With LAK on r2SCAN geometries, we obtain for an In atom (neighbours O at 2.12, 2.12, 2.31 and 2.32 Å; nearest metal Zn at 3.01 Å; 1.96 Å from the defect) with the most spin in its sphere at an O vacancy holding one H (charge 0; as H on metal; the missing O was bonded to 2 In and 2 Zn; nearest metals In at 2.0 Å, Zn at 2.1 Å, In at 2.2 Å, Zn at 2.2 Å and Zn at 3.5 Å) in amorphous In-Ga-Zn oxide (In:Ga:Zn = 1:1:2) (remark: a learned potential made the glass; this form is never the stable one in HSE06) a net s spin on the atom (in its PAW sphere) of 0.195 electrons, a net p spin on the atom (in its PAW sphere) of 0.105 electrons and a net d spin on the atom (in its PAW sphere) of -0.007 electrons.

With LAK on r2SCAN geometries, we obtain for a Zn atom (bonded to 3 O; to 4 O without the defect; 1.60 Å from the defect) at an O vacancy with one H 3.4 Å away (charge -1; as H on metal; the missing O was bonded to 3 In and 1 Zn; the metals nearest to the vacant site are Zn at 1.6 Å, In at 1.9 Å, In at 1.9 Å, In at 2.8 Å and In at 3.4 Å) in indium zinc oxide (amorphous, 1 In per 1 Zn) (remark: such values missed their lab check; a learned potential made the glass; it may ionize in a larger cell; metals trap two of the electrons, and in HSE06 such forms are almost never as stable as charge +1) a quadrupole coupling C_Q of ⁶⁷Zn of 16.7 MHz.

With DFT (r2SCAN), we obtain for one added atom of aluminum in ZrB<sub>2</sub> (space group #191) (kick-out configuration on an B site) a magnetic moment of Al of 0 μB, a relaxation volume of 24.0 Å³, a shortest Al-B distance of 2.05 Å and a shortest Al-Zr distance of 2.63 Å.

With hybrid DFT (HSE06), we obtain for Cl on Te's site next to interstitial H in ZnTe (space group F-43m) (in its lowest form at each charge) (remark: the pair may not be bound; not checked against measurements) a transition level above valence band (+2/0) of 0.47 eV, a pressure coefficient of the transition level's height above the valence band (+2/0) of -103 meV/GPa and a pressure coefficient of the transition level's depth below the conduction band (+2/0) of 212 meV/GPa.

With DFT (r2SCAN), we obtain for CdS (space group P63mc) (wurtzite structure, in shear on (10-10) along [-12-10], other stresses relaxed) (remark: not checked against measurements) an engineering shear strain at the peak stress of 26.3 %.

Calculations on indium impurity atoms dissolved in RhAl (space group #221) (rich limits from the elemental reference phases or the onset of spontaneous vacancy formation, neglecting secondary compound phases) with DFT (r2SCAN) (remark: this method missed its lab check; may not be converged with the cell's size; this route is in doubt) yield an equilibrium activation energy of diffusion by Rh vacancies, from its most stable site (Rh-rich) of 9.52 eV and an equilibrium activation energy of diffusion by Rh vacancies, from its most stable site (Al-rich) of 4.17 eV.

Calculations on the second transition state in the aqueous cleavage of the Si-Si bond of SiH(SiH3)(OH)-SiH3 (a cluster model of silicon) by F⁻ with NH4⁺ (3 further explicit waters, etchant at 1 mol/L, its parts already together, associative path; at this point: Si-Si breaks) with B3LYP-D4/C-PCM yield a Si-Si distance (bond to the leaving group) of 2.993 Å and a magnitude of the imaginary frequency of 122 cm-1.

Calculations on La<sub>3</sub>Rh<sub>4</sub>Ge<sub>4</sub> (space group #71) (relaxed using the r2SCAN functional, a the shortest axis and c the longest) with r2SCAN + Boltzmann transport with a constant mean free path (remark: this method missed its lab check; so anisotropic that a polycrystal's value can lie far from the mean) yield an apparent carrier density from the size of the mean Hall coefficient at 295 K of 3.42 ×10²² cm⁻³ and a Hall mobility at 295 K per nm of mean free path of 0.785 cm²/(V s).

With DFT (r2SCAN), we obtain for interstitial palladium in cubic Y<sub>2</sub>O<sub>3</sub> (space group #206) (in the most stable geometry along its diffusion pathway) (remark: the supercell may bias an open shell's anisotropy; not checked against measurements) a lowest principal value of the elastic dipole (positive if it expands the crystal) (charge +2, Fermi level at the valence band top) of 8.8 eV, a middle principal value of the elastic dipole (positive if it expands the crystal) (charge +2, Fermi level at the valence band top) of 8.8 eV and a highest principal value of the elastic dipole (positive if it expands the crystal) (charge +2, Fermi level at the valence band top) of 10.6 eV.

Calculations on a surface F atom (bonded to Ta of the adsorbate; 0.9 Å above the adsorbate-free surface's top heavy atom) beside reacted Ta(NMe2)5 (split into C8H24FN4Ta (with F from the slab, with no bond to the surface) and C2H6N (on Si)) on Si(100)-(2×1), with one F on each dimer atom (coverage 0.85 per nm²) with r2SCAN ΔSCF on r2SCAN+rVV10 geometries (remark: its lab check passed, but had no case like this; other products may be lower) yield a core-level F 1s binding energy (from the vacuum level of the adsorbate-free surface, calibrated to one measured line) of 689.80 eV.

Calculations on a Ga atom (neighbours O at 1.83, 1.83, 1.84 and 1.85 Å; nearest metal Ga at 2.79 Å; 3.03 Å from the defect) at interstitial H (charge +1; as a hydroxyl; nearest metals Ga at 2.4 Å, Ga at 2.5 Å, Ga at 2.9 Å, Ga at 3.0 Å and Ga at 3.0 Å) in gallium zinc oxide (amorphous, 5 Ga per 1 Zn) with DFT (r2SCAN) (remark: such values missed their lab check; a learned potential made the glass) yield a quadrupole coupling C_Q of ⁷¹Ga of -15.2 MHz and a field-gradient asymmetry η of 0.82.

Calculations on grain boundary diffusion of Mg in bcc Mo along the Σ3(112)[1-10] symmetric tilt boundary with RPBE (remark: the same calculation in r2SCAN missed its lab check) yield an activation energy including any defect formation (along [1-10]) of 3.57 eV, an activation energy including any defect formation (along [11-1]) of 3.40 eV, an activation energy in the easiest direction minus the bulk's of -0.46 eV and an activation energy in the easiest direction minus the bulk's, plus the segregation energy of -0.47 eV.

With LAK on r2SCAN geometries, we obtain for the F-43m ZnSe host with indium incorporated at 1.56% of the zinc lattice positions (3.4×10²⁰ cm⁻³) (neutral dopants in a periodic supercell, undoped r2SCAN lattice parameters, without SOC) (remark: not checked against measurements; its carriers are neither clearly free nor bound) a shift on doping of the lowest level into which the conduction band edge splits (majority spin) of -0.118 eV, a spectral weight of the lowest level into which the conduction band edge splits (majority spin) of 86 %, a shift on doping of the second-lowest level into which the conduction band edge splits (majority spin) of 0.431 eV and a spectral weight of the second-lowest level into which the conduction band edge splits (majority spin) of 13 %.

Calculations on the removal of one surface atom as CCl4(g) on H-terminated 4H-SiC(000-1) (one H per top C) with 9.2 H per nm² replaced by Cl (A = 0.98 nm² per surface cell) with rev-vdW-DF2//r2SCAN+rVV10 (remark: not checked against measurements; a rebuilt layer, which a real surface needn't reach; an upper bound; on the hexagonally stacked one of this polytype's two terraces) yield a removal energy (at the easiest site found, with any ligands taken from the surface) of 10.79 eV.

Calculations on a C atom (in C4H11NSi; bonded to 2 H, N and C; one of 2 alike) of reacted SiH3(NEt2) (split into C4H11NSi (on O and Ru) and 2 × H (on Ru)) on Ru(0001)-(2×2) with 0.25 ML of O in hcp sites (at a coverage of 0.99/nm²) with PBEsol ΔSCF on r2SCAN+rVV10 geometries (remark: not checked against measurements; other products may be lower) yield a core-level C 1s binding-energy shift (relative to C bonded to 2 H, N and C in gaseous SiH3(NEt2), after adding the adsorbate-free surface's work function) of -0.81 eV.

Calculations on a V_O–H pair near the Al<sub>2</sub>O<sub>3</sub>/GaN(0001) heterointerface (1.1 Å into amorphous Al<sub>2</sub>O<sub>3</sub> from interface 1 (Ga face, (0001), of GaN)) with TASK (remark: one site in one model; includes a wider rearrangement of the stack; its depth differs with its charge; the same calculation in HSE06 missed its lab check) yield a transition level above valence band of GaN (+1/-1) of 2.95 eV.

Calculations on an O atom (bonded to 1 Ga and 3 Zn; 2.52 Å from the defect) at an O vacancy with one H 4.2 Å away (charge -1; as H on metal; the missing O was bonded to 1 Ga and 3 Zn; the metals nearest to the vacant site are Zn at 1.4 Å, Zn at 1.4 Å, Zn at 1.6 Å, Zn at 3.4 Å and Zn at 3.4 Å) in amorphous multicomponent oxide with In, Ga and Zn cations in a mole ratio of 1:3:6 with DFT (r2SCAN) (remark: such values missed their lab check; a learned potential made the glass; metals trap two of the electrons, and in HSE06 such forms are almost never as stable as charge +1; the sign means little, as η is near 1) yield a quadrupole coupling C_Q of ¹⁷O of 3.31 MHz and a field-gradient asymmetry η of 0.97.

Calculations on randomly distributed N interstitials in CoSi (space group #198) (c = 12.0/100 per lattice site, FM starting guess) with DFT (PBEsol) (remark: not fully relaxed) yield a rough share of the projected density of states at the Fermi level (on Co) of 91 %, a rough share of the projected density of states at the Fermi level (on Si) of 5 % and a rough share of the projected density of states at the Fermi level (on N) of 4 %.

With DD-PBE0 on HSE06 geometries, we obtain for zirconium substituting for hafnium adjacent to titanium substituting for hafnium in o-HfO<sub>2</sub> (space group #29) (charge -1, spin 1/2, about C1 symmetry, nucleus: Zr with 7 O at 2.04 to 2.30 Å, part of the defect, 3.73 Å from the atom with the most spin) (remark: hardly checked against measurements for such a metal; the isotropic part is numerically unsure by about 3 MHz; the electron may be partly the host's own; the isotropic part lacks core polarization) an isotropic ⁹¹Zr hyperfine coupling a of 1.61 MHz.

Calculations on Cu on Zn's site next to interstitial Li in wurtzite ZnO (space group P63mc) (charge +1, spin 1/2, about C1 symmetry, nucleus: O with 1 Cu at 1.89 Å and 3 Zn at 1.98 to 2.04 Å, 1.89 Å from the atom with the most spin) with r2SCAN on HSE06 geometries (remark: in a test radical the isotropic part was over 25% off the all-electron value) yield an isotropic ¹⁷O hyperfine coupling a of -27.6 MHz and an axial ¹⁷O hyperfine coupling b (A∥ = a + 2b) of -16.7 MHz.

Calculations on a Zn atom (bonded to 4 O at 1.88 to 2.03 Å) in indium zinc oxide (amorphous, 1 In per 5 Zn) (defect-free, melt-quenched sample 4) with LAK on r2SCAN geometries (remark: such values missed their lab check; a learned potential made the glass) yield a quadrupole coupling C_Q of ⁶⁷Zn of 17.1 MHz.

Calculations on a Hf atom (in Cl5H5HfN3Si2; bonded to 3 N, and to 4 N of the surface) of the adsorbed product of the step Hf-N-H* + Si2Cl6 → Hf-N-Si(SiCl3)Cl2* + HCl (earlier: HfCl4 binds at N-H and loses Cl as HCl, then NH3 replaces the grafted group's Cl with NH2, releasing HCl (three times); SiCl3 = trichlorosilyl) on β-Si<sub>3</sub>N<sub>4</sub>(0001) surface with 6.0 NH<sub>2</sub> and 6.0 NH groups per nm² (at a coverage of 0.67/nm²) with HSE06 ΔSCF on r2SCAN+rVV10 geometries (remark: its lab check passed, but had no case like this; its calibration, in a metal, may not carry over; the product may have lower forms; less sure for a transition metal in a compound) yield a core-level Hf 4f7/2 binding energy (from the vacuum level of the adsorbate-free surface, calibrated to one measured line) of 19.39 eV.

With LAK on r2SCAN geometries, we obtain for an O atom (bonded to 3 In and 2 Zn; 3.73 Å from the defect) at interstitial H (charge -1; as a hydroxyl; nearest metals Zn at 2.6 Å, In at 2.8 Å, Ga at 2.8 Å, In at 2.8 Å and Zn at 2.9 Å) in amorphous multicomponent oxide with In, Ga and Zn cations in a mole ratio of 3:1:2 (remark: such values missed their lab check; a learned potential made the glass; it may ionize in a larger cell; metals trap two of the electrons, and in HSE06 such forms are almost never as stable as charge +1) a quadrupole coupling C_Q of ¹⁷O of 2.27 MHz.

Calculations on an indium vacancy adjacent to molybdenum substituting for indium in cubic In<sub>2</sub>O<sub>3</sub> (6-fold O-coordinated In site (mean distance 2.19 Å) and 6-fold O-coordinated In site (mean distance 2.19 Å), total magnetic moment 1 μB for q = +3 and 0 μB for q = +2) with DD-r2SCAN (remark: one charge is never the lowest (negative U)) yield a mass-weighted displacement ΔQ between the charge states (+3/+2) of 3.44 amu^½ Å and a largest displacement of an atom between the charge states (+3/+2) of 0.14 Å.

With HSE06-D3(BJ)//r2SCAN+rVV10, we obtain for the ligand transfer F* + TiCl4 → Cl* + TiFCl3, which hands Cl to a top Ga atom (originally bonded to 5 F) on amorphous GaF<sub>3</sub> (A = 1.39 nm² per surface cell) (remark: r2SCAN+rVV10 missed its lab check on barriers; a higher saddle may lie on the way; a ligand has nearly transferred in the adsorbed state; a lower path may exist; a more strongly bound state lies off this path; one site of one small amorphous model; the barrier may be largely the molecule's release from another site; the saddle may be that of another motion) an overall barrier (largest rise from any state to a later one, desorption included) of 0.67 eV.

With ωB97M-V/SMD//B3LYP-D4, we obtain for the intermediate in the aqueous cleavage of the Si-C bond of Si(OH)F2-CH3 (a cluster model of a low-k organosilicate) by water (helped by ethylenediamine) (3 further explicit waters, etchant at 1 mol/L, associative path; at this point: adduct) a Si-C Wiberg bond order (bond to the leaving group) of 0.76, an intrinsic atomic orbital charge on the central Si of 1.85 e and an intrinsic atomic orbital charge on the leaving C of -0.93 e.

Calculations on the gas-phase ligand exchange NbF5 + BBr3 → NbBrF4 + BBr2F with transition-state theory with Eckart tunneling on r2SCAN-D4//ωB97X-D3(BJ) (remark: not checked against measurements; overstated, as the saddle lies below the reactants) yield a log10 of the rate constant in cm³ molecule⁻¹ s⁻¹ (100 °C, high-pressure limit) of -15.1, a log10 of the rate constant in cm³ molecule⁻¹ s⁻¹ (200 °C, high-pressure limit) of -15.1, a log10 of the rate constant in cm³ molecule⁻¹ s⁻¹ (300 °C, high-pressure limit) of -15.0 and a log10 of the rate constant in cm³ molecule⁻¹ s⁻¹ (400 °C, high-pressure limit) of -14.9.

Calculations on an O atom (bonded to 3 Zn; 2.51 Å from the defect) at an O vacancy (charge +2; the missing O was bonded to 3 Zn; nearest metals Zn at 2.1 Å, Zn at 2.2 Å, Zn at 2.8 Å, Zn at 2.8 Å and Zn at 3.2 Å) in amorphous In-Zn oxide (In:Zn = 1:2) with HSE06 on r2SCAN geometries (remark: such values missed their lab check; a learned potential made the glass) yield a quadrupole coupling C_Q of ¹⁷O of 4.15 MHz.

Calculations on the reaction Al(Me-amd)(CH3)* → Al(Me-amd)* + CH3* on Al-terminated NiAl(100) (Me-amd: N,N'-dimethylacetamidinate) with harmonic transition-state theory on RPBE//rev-vdW-DF2 (remark: the barrier may be too low, as DFT didn't follow the whole path) yield a log10 of the forward rate constant in s⁻¹ (200 °C) of -0.9, a log10 of the forward rate constant in s⁻¹ (300 °C) of 1.4, a log10 of the forward rate constant in s⁻¹ (400 °C) of 3.0 and a log10 of the backward rate constant in s⁻¹ (300 °C, per site at unit coverages) of 2.4.

Calculations on the gas-phase ligand exchange GaF3 + Ga(CH3)3 → Ga(CH3)F2 + Ga(CH3)2F with PBE0-D3(BJ)//ωB97X-D3(BJ) (remark: not checked against measurements) yield a reaction enthalpy at 298 K of -73.6 kJ/mol.

Calculations on a Ga atom (bonded to 2 O at 1.81 to 1.85 Å, 1 N at 2.20 Å and 1 Si at 2.48 Å; 1.3 Å from the defect's centre; 1.4 Å into the amorphous SiO2 from the interface at the N face (000-1) of GaN) at an O vacancy (charge 0; 1.7 Å into the amorphous SiO2 from the interface at the N face (000-1) of GaN) in a stack of SiO<sub>2</sub> on polar-face GaN with PBEsol ΔSCF on HSE06 geometries (remark: atoms' shifts narrowly missed their lab check; one small model of the interface; includes this model's interface dipole) yield a core-level Ga 2p binding-energy shift (relative to the mean line inside the GaN without the defect) of -0.21 eV, an initial-state part of the Ga 2p shift (relative to the mean line inside the GaN without the defect) of -0.54 eV and a final-state (screening) part of the Ga 2p shift (relative to the mean line inside the GaN without the defect) of 0.33 eV.

With TASK, we obtain for H_i close to the Ge(001)–Al<sub>2</sub>O<sub>3</sub> boundary (0.5 Å into the amorphous Al2O3 from interface 2, the lower (001) face of Ge against Al2O3, bonded to 1 O at charge +1, bonded to 1 O at charge -1) (remark: one site in one model; the H stays a proton, with its electrons on the stack's own atoms; not converged with the cell's size; the same calculation in HSE06 missed its lab check) a transition level above valence band of Ge (+1/-1) of 0.65 eV.